Simulation summary

| Crystal | Space group | Theory | Remark | Formation energy [eV per atom] |
|---|---|---|---|---|
| orthorhombic Ti3NbMn4 | Fmmm, #69 | SevenNet-0 (machine-learned potential) | - | -0.3 |
| rhombohedral MgCd4SeTe4 | R3m, #160 | PET-OMat-S+D3(BJ) (machine-learned potential) | - | -0.5 |
| monoclinic SrGaP2O8 | C2/m, #12 | OFR2 | doubtful: it includes the strain energy of another functional's geometry | -2.3 |
| triclinic VN4 | P-1, #2 | LDA | not the ground state; doubtful: it includes the strain energy of another functional's geometry | -0.1 |